Simulation summary

Compound & Space group & Case & Theory & Remark & Lowest Γ-point phonon frequency excluding acoustic modes (imaginary reported as negative) [cm-1] \\
\hline
InN$_4$Sc$_2$Y & I4/mmm & uniaxial strain ∥ [100]: +1.5% & PBEsol & - & 91.79 \\
Ge$_4$Si$_3$Zr & Cm & - & PET-MAD-S 1.6 (machine-learned potential) & - & 84.99 \\
Al$_3$BiO$_6$ & Pm & - & SevenNet-l3i5 (machine-learned potential) & - & 41.49 \\
BaMn$_2$O$_3$ & Cmmm & - & CHGNet 0.3.0 (machine-learned potential) & doubtful: it relaxed to a cell whose proportions differ from the given one's by over 8% & -88.83 \\
AgLi$_3$ & Fm$\bar{3}$m & (001)-plane biaxial strain: +2.4%, cell clamped out of plane & BLYP & - & 172.1 \\
In3Te4 & Fd-3m & - & LDA & - & 16.89 \\
GePdTa & P4/nmm & - & PET-MAD-S 1.6 (machine-learned potential) & - & 87.77 \\
InGaAsSb & Pmm2 & -1.5% biaxial strain in the (001) plane & PBEsol & - & 45.03 \\
CdHg2Te3 & C2 & - & r2SCAN & - & 21.46 \\
BiInNb & Cc & - & PET-OMat-S (machine-learned potential) & - & 44.13 \\
CoAl3 & Pm-3m & -1.2% uniaxial strain along [111] & EAM (force field) & - & -25.82 \\
C$_2$SbV & P6$_3$mc & - & PET-MAD-S 1.6 (machine-learned potential) & - & 52.12 \\
Br$_2$Cd & - & sheet & PET-OMat-S (machine-learned potential) & - & 68.90 \\
GeSiTi$_2$ & P2/m & uniaxial strain ∥ [100]: -3.6% & r2SCAN & - & 104.0 \\
GaGe$_2$SbTe$_5$ & P3m1 & - & LDA & - & 30.04 \\
Na2PdC2 & P-3m1 & - & LDA & - & 93.18 \\
alpha-BiLi & - & - & r2SCAN & - & 162.2 \\
LiMoSO & R3m & - & MACE-MPA-0 (machine-learned potential) & - & -66.05 \\
Ge$_4$Li$_9$ & P6$_3$/mmc & - & PBE & - & 35.85 \\
alpha-Zr & - & +1.12% shear deformation between [0001] and [1$\bar{1}$00] & EAM (force field) & - & 89.23 \\
ZnAl2O4 & Fd-3m & on the lattice of CdAl2O4 & LDA & - & 172.1 \\
Cl$_2$F$_4$K$_2$Ta & P4/mmm & - & LDA & doubtful: it relaxed to a cell whose proportions differ from the given one's by over 8% & -46.13 \\
Bi$_2$Sr & Cmcm & - & PET-OMat-S (machine-learned potential) & - & -40.89 \\
LaPb$_3$ & Pm$\bar{3}$m & in the LaSn$_3$ lattice & MACE-MPA-0 (machine-learned potential) & - & 67.58 \\